{"compound": "NH2O⁻ attack on a Si(OSiH3)F2-OSiH3 cluster representing SiO2 with Si–O bond rupture in aqueous medium", "system": "1 M etchant, 3 more waters treated explicitly, associative channel", "method": "ωB97M-V/SMD//B3LYP-D4", "remark": "this method missed its lab check; the change with temperature is unreliable", "Gibbs energy barrier at 80 °C (largest rise from the reactants or any minimum reached first) [kJ/mol]": 71.5, "log10 of the Eyring rate per bond in s⁻¹ (80 °C, 1 mol/L of etchant)": 2.3}
{"compound": "wurtzite Al0.67Sc0.33N with Zn on 2.08% of the cation sites and Ti on 2.08% of the cation sites", "system": "stress-free, one quasi-random Al30Sc16TiZnN48 cell", "method": "r2SCAN meta-GGA", "remark": "the same calculation in r2SCAN+rVV10 missed its lab check", "optical permittivity perpendicular to c": 5.07, "optical permittivity along c": 5.35}
{"compound": "clean Cu(111) surface", "system": "reaction HfCp(OMe)3 → C8H13HfO3* + H* (by C-H scission; HfCp(OMe)3 = (cyclopentadienyl)trimethoxohafnium), A = 0.88 nm² per cell", "method": "optB88-vdW//r2SCAN+rVV10", "remark": "r2SCAN+rVV10 missed its lab check on barriers; crowded by its periodic images", "activation barrier (from the adsorbed state) [eV]": 1.36, "transition-state energy (relative to the separated reactants) [eV]": 0.31}
{"compound": "hydroxylated α-Al2O3(0001) surface with 15.3 bridging OH groups per nm²", "system": "O atom (bonded to Mo; accepting an H bond from O) of intact adsorbed MoOCl4, adsorbed at an areal density of 0.73/nm²", "method": "HSE06 ΔSCF on r2SCAN+rVV10 geometries", "remark": "its lab check passed, but had no case like this; a bond of the surface opens; less sure, as electrons probably drifted into a level that the hole pulls down", "core-level O 1s binding energy (from the vacuum level of the adsorbate-free surface, calibrated to one measured line) [eV]": 536.00, "core-level O 1s binding-energy shift (relative to the substrate's own line) [eV]": 1.84}
{"compound": "lanthanum aluminum germanide La2Al3Ge4", "space_group": "Cmce", "system": "relaxed using the r2SCAN functional, a the shortest axis and b the longest", "method": "HSE06 hybrid DFT", "ballistic conductance per area (across the (001) plane) [×10¹⁵ S/m²]": 0.225, "ballistic conductance per area (across the (100) plane) [×10¹⁵ S/m²]": 0.330, "ballistic conductance per area (across the (010) plane) [×10¹⁵ S/m²]": 0.162, "ballistic conductance per area (across the (110) plane) [×10¹⁵ S/m²]": 0.319, "ballistic conductance per area (across the (101) plane) [×10¹⁵ S/m²]": 0.318, "ballistic conductance per area (across the (011) plane) [×10¹⁵ S/m²]": 0.208}
{"compound": "diamond cubic Si", "space_group": "Fd-3m", "system": "Au on Si's site next to interstitial H, net spin 2 μB at charge 0 and 1 μB at charge -1", "method": "HSE06 hybrid DFT", "remark": "the spin is unsure", "transition level above valence band (0/-1) [eV]": 0.63, "transition level below conduction band (0/-1) [eV]": 0.51}
{"compound": "4H-CSi", "space_group": "P63mc", "system": "C_Si–H_i pair, 4H polytype, charge +1, on the Si site with 4 C at 1.88 to 1.89 Å, atom: Si with 4 C at 1.87 to 1.98 Å, 3.1 Å from the defect", "method": "PBEsol ΔSCF on r2SCAN geometries", "remark": "such values missed their lab check; the frozen core may make Si's shifts 10 to 20% too large", "core-level Si 2p binding-energy shift (relative to the same site in the perfect crystal) [eV]": 0.54, "core-level Si 2p binding-energy shift (relative to the mean over Si's sites in the perfect crystal) [eV]": 0.52}
{"compound": "Ta(NH2)⁻(g) → Ta⁻(g) + NH2(g)", "method": "ωB97M-V//ωB97X-D3(BJ)", "remark": "not checked against measurements; an atom's spin-orbit lowering may be too small", "dissociation energy at 0 K [eV]": 4.24}
{"compound": "gas-phase ion-pair formation e⁻ + Ru(dmbd) → Ru⁻ + dmbd⁺ + e⁻", "system": "dmbd: 2,3-dimethylbutadiene", "method": "CCSD(T)//ωB97X-D3(BJ)", "remark": "not checked against measurements; some of this molecule's thresholds have a large triples correction; an atom's spin-orbit lowering may be too small", "thermochemical threshold energy at 0 K [eV]": 10.19}
{"compound": "2D GeS (monolayer, SnS prototype)", "system": "biaxial strain of +2%, optimized from a polar starting geometry", "method": "DFT (PBEsol)", "remark": "not checked against measurements", "2D stress along the armchair axis (positive if tensile) [N/m]": 0.90, "2D stress along the zigzag axis (positive if tensile) [N/m]": 1.46}
{"compound": "freestanding (110)-oriented monoclinic HfO2 (P21/c) thin film with a thickness of 8 cation layers", "system": "3 HCl adsorbed on each surface per 38 Å² cell", "method": "r2SCAN on r2SCAN+rVV10 geometries", "remark": "not checked against measurements; some molecules are loosely bound and turn easily; sensitive to the arrangement of H", "magnitude of the difference between its faces' vacuum levels [eV]": 0.04}
{"compound": "aqueous conversion of [Ta(C2H3O2)(OH)4(H2O)] (octahedral, singlet, ligand bound by 1 carboxyl O) to [TaO(C2H3O2)(OH)2(H2O)] (octahedral, singlet, ligand bound by 2 carboxyl O)", "system": "balanced by liquid water; ligand, in any protonation state: acetate", "method": "LC-ωPBE-D3(BJ)/SMD//B3LYP-D4 with no outer waters", "remark": "not checked against measurements", "standard Gibbs energy change at 25 °C [kJ/mol]": 16.5}
{"compound": "amorphous InGaZnO4 (a-InGaZnO4)", "system": "O atom (bonded to 2 In and 1 Ga; 3.54 Å from the defect) at an O vacancy holding one H (charge +1; as H on metal; the missing O was bonded to 2 In and 1 Zn; nearest metals In at 2.0 Å, In at 2.2 Å, Zn at 2.6 Å, Ga at 3.4 Å and Ga at 3.6 Å)", "method": "LAK on r2SCAN geometries", "remark": "such values missed their lab check; a learned potential made the glass; includes a lasting rearrangement of the glass", "quadrupole coupling C_Q of ¹⁷O [MHz]": 5.19}
{"compound": "amorphous mixed oxide of indium, gallium and zinc in the atomic proportions 4:2:3", "system": "O atom (bonded to 3 In; 3.71 Å from the defect) at an O vacancy (charge 0; the missing O was bonded to 1 In, 1 Ga and 1 Zn; nearest metals Ga at 1.6 Å, Zn at 1.7 Å, In at 2.3 Å, In at 3.0 Å and Zn at 3.1 Å)", "method": "HSE06 on r2SCAN geometries", "remark": "such values missed their lab check; a learned potential made the glass", "quadrupole coupling C_Q of ¹⁷O [MHz]": 4.52}
{"compound": "Ti(NH2)Cl2 adsorbed on TiN(100) exposing both N and Ti atoms", "method": "RPBE//rev-vdW-DF2", "remark": "the same calculation in rev-vdW-DF2 missed its lab check", "formation energy (against Ti(s), HCl(g), NH3(g) and H2(g)) [eV]": -3.84}
{"compound": "cleavage of the N,N'-dimethylacetamidinate ligand from AlH(Me-amd) adsorbed on Rh(111) (both fragments remaining adsorbed)", "system": "Me-amd: N,N'-dimethylacetamidinate", "method": "RPBE//rev-vdW-DF2", "remark": "this method puts whole depositions too far uphill", "reaction energy (each species adsorbed separately) [eV]": 1.35}